First-principles data

CaMoB4 (P6/mmm) by PBEsol => mass per unit volume 5.04 g/cm3, D(EF) 0.20 per eV per atom